Computed values

Task: estimate the r2SCAN result for Al4AsN3 (Cm).
Answer: mean atomic volume 13.0 Å³ per atom